Simulation summary

optB86b-vdW on r²SCAN geometries run on Si₂W (space group I4/mmm), K dissolved, chemical potentials bounded by the elemental phases or spontaneous vacancy formation, competing compounds not considered (remark: the same calculation in r2SCAN missed its lab check; may not be converged with the cell's size; this route is in doubt) finished: activation energy for Si-vacancy-mediated diffusion at equilibrium under W-rich conditions, referenced to the most stable site = 1.79 eV, equilibrium Ea for Si-vacancy-assisted diffusion from the ground-state site, Si-rich = 2.31 eV
PBEsol on r²SCAN geometries run on RuSi (space group Pm-3m), dissolved Cu, rich limits set by the pure elements or spontaneous vacancies, ignoring other compounds (remark: the same calculation in r2SCAN missed its lab check; may not be converged with the cell's size; this route is in doubt) finished: activation energy for Si-vacancy-mediated diffusion at equilibrium under Ru-rich conditions, referenced to the most stable site = 2.54 eV, equilibrium Ea for Si-vacancy-assisted diffusion from the ground-state site, Si-rich = 3.46 eV
RPBE on r²SCAN geometries run on Si₂Ta (space group P6₂22), Ir dissolved, chemical potentials bounded by the elemental phases or spontaneous vacancy formation, competing compounds not considered (remark: the same calculation in r2SCAN missed its lab check) finished: activation energy for Si-vacancy-mediated diffusion at equilibrium under Ta-rich conditions, referenced to the most stable site = 1.79 eV, equilibrium Ea for Si-vacancy-assisted diffusion from the ground-state site, Si-rich = 3.32 eV